First-principles data

Within r2SCAN, one N atom replacing one O atom in a-InGaZnO4 at a reduced density of 4.75 g/cm³ (In–O bond distances of 2.11, 2.14 and 2.26 Å at this oxygen site before the defect is introduced) (remark: a learned potential made the glass; not checked against measurements, and a related check on crystals missed; a single hole may be bound too weakly; one site in one model) is found to have a transition level below conduction band (+1/0) of 0.88 eV, a transition level below conduction band (0/-1) of 0.45 eV, a transition level above valence band (+1/0) of 0.73 eV and a transition level above valence band (0/-1) of 1.16 eV. Within RPBE-D3//r2SCAN+rVV10, N2H4 on clean α-Al2O3(0001) (molecular adsorbate, areal density 0.73 nm⁻²) is found to have an adsorption energy (negative if bound) of -1.82 eV. a 4-atom Mo cluster on bare C54-TiSi2(001) (non-reacted adsorption configuration) was studied in r2SCAN+rVV10 (remark: this method missed its lab check; rests on an intact structure that is metastable against reacting with the surface; the thin slab distorts; the surface is metastable, as it has a lower form), where its energy of the heaped or upright form less the flat-lying form equals 2.31 eV. Al_Rh at the (111) CTB in Rh (space group Fm-3m) was studied in PBEsol on r2SCAN geometries (remark: not checked against measurements), where its segregation energy (on the site nearest the fault plane, negative if bound) equals -0.079 eV and its segregation energy (on the lowest site near the fault, negative if bound) equals -0.072 eV. the Cl-for-O substitution in amorphous In-Ga oxide with 1 In to every 5 Ga (4-fold O site, pre-defect Ga–O distances 1.89/1.93/2.06/2.28 Å) was studied in DD-PBE0 (remark: a learned potential made the glass; not checked against measurements; one site in one model; includes a lasting rearrangement of the glass; a lower form of another sort isn't counted), where its transition level below conduction band (+1/-1) equals -0.21 eV. the bond-breaking step SiH4* → SiH3* + H* on fluorine-precovered molybdenum (110), 10.7 F nm⁻² (supercell area of 1.12 nm²) was studied in optB88-vdW//rev-vdW-DF2 (remark: the same calculation in rev-vdW-DF2 missed its lab check on clean surfaces' barriers; the layer rearranges into a higher form than its reference, and a lower one may exist; an adsorbed state may be short-lived; it may split as it lands; the layer has a lower arrangement that the search missed; the top lies below the separated reactants or products), where its activation barrier from the adsorbed reactant equals -0.08 eV. Within ωB97M-V//ωB97X-D3(BJ), the gas-phase ion-pair formation e⁻ + Rh(NMe2)3 → Rh(NMe2)2⁺ + NMe2⁻ + e⁻ (remark: not checked against measurements; the double hybrid and the other functionals disagree; a ground state's spin is unsure; spin-contaminated) is found to have a thermochemical threshold energy at 0 K of 8.57 eV. Within rev-vdW-DF2//r2SCAN+rVV10, the reaction Ga(CH3)2* → GaCH3* + CH3* (decomposition of an adsorbed fragment; the group's CH3 moves to a surface Ga atom that is two bonds from its site, and its Ga atom bonds to a surface As atom that is bonded to its site) at a threefold atom at the trench's edge and the dimer atom that it bears (Ga-CH3 and As-Ga(CH3)2) on otherwise clean GaAs(001)-β2(2×4) (2.55 nm² cell) (remark: not checked against measurements; the surface rearranged as it relaxed) is found to have a reaction energy of 0.37 eV and a reaction energy (to the product, at the best site found) of -0.12 eV. Pd adatom on freestanding h-BN (monolayer) with a four-atom pore, made by removing one N and its three neighbours, with all 6 rim atoms replaced by O (relaxed adsorption geometry) was studied in r2SCAN+rVV10, where its Bader charge of Pd equals 0.06 e, its Hirshfeld moment of Pd equals 0.00 μB, its net spin moment equals 0 μB, its shortest Pd-O distance equals 2.68 Å and its shortest Pd-B distance equals 3.02 Å. Within rev-vdW-DF2//r2SCAN+rVV10, PCl3 adsorbed on adsorbate-free Ge(100) with p(2×2) dimer buckling (surface cell area 1.28 nm²) (remark: this method missed its lab check on desorption) is found to have a molecular adsorption energy (negative if bound) of -0.72 eV. W on Zn's site in ZnTe (space group F-43m) was studied in DD-RSH-CAM, where its emission width at 300 K (electron capture at charge +1) equals 0.26 eV. the gas-phase dissociative ionization e⁻ + InCl2(dmae) → InCl(dmae)⁺ + Cl + 2 e⁻ (dmae: 2-dimethylaminoethoxo) was studied in PBE0-D3(BJ)//ωB97X-D3(BJ) (remark: not checked against measurements), where its thermochemical threshold energy at 0 K equals 10.49 eV. Within r2SCAN, an O atom (bonded to 3 In and 1 Zn at 2.00 to 2.61 Å) in amorphous In-Ga-Zn-O (In:Ga:Zn = 2:1:2) (quenched sample no. 3, free of defects) (remark: such values missed their lab check; a learned potential made the glass) is found to have a quadrupole coupling C_Q of ¹⁷O of 3.24 MHz and a field-gradient asymmetry η of 0.40. Within rev-vdW-DF2, N-doped stepped Ir(211) (one dopant atom on the Ir site 0.7 Å below the surface) (N moves off-site on relaxation) (remark: metastable, as the impurity lies over 1 eV lower away from the site) is found to have a height of N above the clean surface's top atoms of 0.17 Å, a displacement of N from the lattice site of 2.14 Å, a distance from N to the nearest Ir of 1.85 Å, a Bader charge of N of -0.59 e and a largest displacement of a host atom of 0.13 Å. Within harmonic transition-state theory on rev-vdW-DF2, Al(acac)I* → Al(acac)* + I* on the Al/Rh-terminated RhAl(110) surface (acac: acetylacetonate) (remark: this method missed its lab check on barriers; a pose with a barely broken bond is lower; an earlier saddle may be higher) is found to have a log10 of the forward rate constant in s⁻¹ (200 °C) of 13.0, a log10 of the forward rate constant in s⁻¹ (300 °C) of 13.1 and a log10 of the forward rate constant in s⁻¹ (400 °C) of 13.1. gaseous SiMeF2 (name: difluoro(methyl)silicon) was studied in ωB97M-V//ωB97X-D3(BJ), where its change in the cation's energy on relaxing from the neutral's geometry equals -1.28 eV and its change in the anion's energy on relaxing from the neutral's geometry equals -0.63 eV.